- S₅SnTeZr₂ (No. 1): PET-MAD-S 1.6+D3(BJ) (machine-learned potential) minimum optical phonon frequency ω_min at the Γ point (imaginary modes negative) 58.00 cm⁻¹
- Sc₂Se (No. 129), in the Sc₂S lattice: HSE06 computed energy band gap 0.0 eV